First-principles data

We ran HSE06-D3(BJ)//r2SCAN+rVV10 on the reaction O-H* + Hf(MeCp)2Me(OMe) → O-Hf(MeCp)2(OMe)* + CH4 (Hf(MeCp)2Me(OMe) = methoxo(methyl)bis(methylcyclopentadienyl)hafnium) at a full inhibitor layer of bis(dimethylamino)dimethylsilane (bound by SiMe2(NMe2)2 + H* → SiC4H12N* + C2H7N; 2.1 per nm²) on amorphous SiO2 with 4.1 OH per nm² (1.45 nm² cell) (remark: not checked against measurements; one patch of a glass that a learned potential made; the slab has a lower form) and found that its transition-state energy (relative to the separated reactants) is 0.62 eV, its activation barrier (from the adsorbed state) is 1.64 eV, its shift of the transition-state energy by the inhibitor (inhibited less uninhibited surface, each at its best site) is 1.42 eV, its reaction energy (from the separated reactants to the adsorbed products) is -0.08 eV and its reaction energy (from the separated reactants to the separated products) is -0.92 eV.